Calculated properties

| crystal | space group | system | theory | remark | electron effective mass m* [m_0] | measured |
|---|---|---|---|---|---|---|
| S4SnSr3 | Pm-3m | - | PBEsol | - | 0.11 | - |
| Cs4N8TaV3 | P-4m2 | - | r²SCAN | - | 0.32 | - |
| C9H11ClN2O | P-1 | external pressure of 0.5 GPa | r2SCAN+D3(BJ) | doubtful | 5.08 | - |
| Al5Ga2Sb7 | R3m | - | HSE06 | - | 0.13 | - |
| Ba3CaF8O6W2 | P1 | - | r²SCAN | doubtful | 2.72 | - |
| Ge2O6Sn3Zn | P4mm | - | r²SCAN | - | 0.39 | - |
| C9H7N3OSe | P-1 | - | HSE06+D3 | doubtful | 5.15 | - |
| Mg2Hg2ZnTe5 | R3m | R3m order with 12% unlike pairs | r²SCAN | - | 0.07 | - |
| SeTe2Zn3 | C222 | +0.75% isotropic strain within the (001) plane | HLE17 | - | 0.09 | - |
| hcp Ar | - | external pressure of 4 GPa | r2SCAN+D3(BJ) | - | 0.48 | Ar (solid, Fm-3m) at ambient pressure: electron mass 0.5 m_e (from Wannier series of Xe impurity, impurity exciton spectra) |
| Li2PdBr6 | R-3 | - | rev-vdW-DF2 | - | 1.27 | - |
| BaSe | P6_3/mmc | - | r²SCAN | - | 0.55 | - |
| HfSn5N8 | R-3m | - | GLLB-SC | - | 0.15 | - |
| Bi2Cu3KRb2 | R-3m | - | r²SCAN | doubtful | 0.44 | - |
| Al2TeO6 | P-31m | -1.5% biaxial strain in the (11-20) plane | HLE16 | - | 0.38 | - |
| GeSi5 | P-3m1 | -2% uniaxial strain along [0001] | PBEsol | doubtful: the gap is so narrow that the bands may be inverted | 0.29 | - |
| monoclinic AlNbO4 | - | under +3% shear between [100] and [010] | PBEsol | doubtful | 1.30 | - |
| Mo2VReS8 | Imm2 | +2.4% biaxial strain in the (010) plane | r2SCAN+D3(BJ) | doubtful: the gap is so narrow that the bands may be inverted | 0.77 | - |
| C26H18Se2 | P-1 | at 2 GPa | r2SCAN+D3(BJ) | doubtful: two programs disagree under rVV10 | 5.57 | - |
| Ba2TlNbO6 | Fm-3m | - | r²SCAN | - | 0.33 | - |
| C4H16B5NO11 | P1 | +1.5% biaxial strain in the (001) plane, other dimensions held | HSE12 | - | 0.73 | - |
| HfO6SnZr | P3m1 | - | r2SCAN+rVV10 | - | 0.74 | - |
| CdPb4Se2Te3 | I4mm | - | PBEsol | doubtful: the gap is so narrow that the bands may be inverted | 0.15 | - |
| N4S3SeSr10 | P1 | - | HSE06 | - | 0.30 | - |
| cubic NbO6Pb2Sc | - | - | TASK | - | 0.76 | - |
| P2-type CoNaO2 | - | under +3% shear between [1-100] and [0001] | PBEsol | doubtful | 1.05 | - |
| Ag4Cl5Cu | R3m | +0.8% isotropic strain within the (0001) plane | GFN1-xTB (tight binding) | - | 0.81 | - |
| C26H12S8 | P-1 | - | HSE06+D3(BJ) | doubtful | 3.01 | - |
| C5H3Cl2HgI2P | C2/c | - | r2SCAN+D3(BJ) | - | 1.15 | - |
| C10H24Cu2N4O8 | P-1 | - | LDA+U | not the ground state; doubtful | 4.68 | - |
| MgPb3S4 | C2/m | +2% biaxial strain in the (001) plane | rSCAN | - | 0.28 | - |
| C20H8S2 | P2_1/c | external pressure of 2 GPa | rVV10 | - | 5.61 | - |